{"compound": "hexagonal AuCoTh", "space_group": "P63/mmc", "method": "DFT (LDA)", "remark": "doubtful: it includes the strain energy of another functional's geometry", "formation energy per atom [eV/atom]": -0.3}